Simulation summary

Ag2S2SnTe (space group Cmc21, no. 36)
functional: r²SCAN+rVV10 and r²SCAN
C11: 66.6 GPa
C12: 40.4 GPa
C13: 42.7 GPa
C22: 64.1 GPa
C23: 43.3 GPa
C33: 83.0 GPa

Sr2Zn2O2TeS (space group P3m1)
functional: r2SCAN
C11: 109 GPa
C12: 48.8 GPa
C13: 36.0 GPa
C33: 82.9 GPa
C44: 29.3 GPa
C14: 3.0 GPa

kesterite Ag2SnTe4Zn
functional: r²SCAN+rVV10 and r²SCAN
C16: 0.4 GPa

Cu2GeO3 (space group Cc, no. 9)
functional: r2SCAN
C44: 32.1 GPa
C55: 32.8 GPa
C66: 29.4 GPa
C15: 7.2 GPa
C25: -2.7 GPa
C35: -3.2 GPa

BeP2Sn (space group I-42d, no. 122)
functional: r2SCAN
C11: 133 GPa
C12: 53.6 GPa
C13: 51.6 GPa
C33: 133 GPa
C44: 67.3 GPa
C66: 69.4 GPa

Ba2Lu2O5 (space group Ima2, no. 46)
functional: r2SCAN
C44: 51.5 GPa
C55: 46.9 GPa
C66: 49.2 GPa

BaGa2Mg2N4 (space group Cm, no. 8)
functional: r2SCAN
C46: -2.5 GPa

Sc2WO6 (space group P321)
functional: r2SCAN
C11: 285 GPa
C12: 116 GPa
C13: 132 GPa
C33: 223 GPa
C44: 78.6 GPa
C14: -1.3 GPa

La5O12V2 (space group C2, no. 5)
functional: PBEsol+U
C11: 250 GPa
C12: 98.5 GPa
C13: 111 GPa
C22: 186 GPa
C23: 81.3 GPa
C33: 205 GPa

AlGaTe3 (space group Cc, no. 9)
functional: r²SCAN+rVV10 and r²SCAN
C46: -6.6 GPa

Ni2O7PV (space group Cm, no. 8)
functional: r²SCAN+U and HSE06
C44: 85.9 GPa
C55: 65.0 GPa
C66: 48.2 GPa
C15: 6.8 GPa
C25: 18.5 GPa
C35: 5.4 GPa

MnS5Zn4 (space group P3m1, no. 156)
functional: r²SCAN and HSE06
C11: 116 GPa
C12: 55.3 GPa
C13: 46.4 GPa
C33: 142 GPa
C44: 25.0 GPa
C14: 0.3 GPa

LaPSSr (space group R3m, no. 160)
functional: r²SCAN+rVV10 and r²SCAN
C11: 116 GPa
C12: 33.8 GPa
C13: 40.7 GPa
C33: 98.0 GPa
C44: 46.9 GPa
C14: 12.0 GPa

HgS3Zn2 (space group Fdd2, no. 43)
functional: r2SCAN
C44: 38.1 GPa
C55: 38.3 GPa
C66: 16.3 GPa

LaFeIrO6 (space group P312)
functional: r²SCAN+U and HSE06
C11: 236 GPa
C12: 129 GPa
C13: 101 GPa
C33: 161 GPa
C44: 53.5 GPa
C15: -21.4 GPa

O6SbScZn2 (space group R3, no. 146)
functional: r2SCAN
C15: -8.1 GPa